{"formula": "Tl8Ge5O14", "sg": "R-3c", "xc": "DFT-r2SCAN", "magnetic moment [μB per atom]": 0.00}
{"formula": "LaBiO4", "sg": "P2/c", "xc": "DFT-r2SCAN", "magnetic moment [μB per atom]": 0.00}
{"formula": "MgZnSi2P4", "sg": "I-4", "xc": "DFT-HSE06", "magnetic moment [μB per atom]": 0.00}
{"formula": "La8LuSc7SbAsSe12S8Br2", "sg": "P1", "xc": "DFT-r2SCAN", "magnetic moment [μB per atom]": 0.00}
{"formula": "HfTaSi", "sg": "Pnma", "xc": "DFT-r2SCAN", "magnetic moment [μB per atom]": 0.00}
{"formula": "BaAg2SiS4", "sg": "I-42m", "xc": "DFT-HSE06", "magnetic moment [μB per atom]": 0.00}
{"formula": "Ti3W2Si3", "sg": "P63/mcm", "xc": "DFT-r2SCAN", "magnetic moment [μB per atom]": 0.00}
{"formula": "BaSc4Ru2Pb", "sg": "Cmcm", "xc": "r²SCAN+rVV10", "magnetic moment [μB per atom]": 0.00}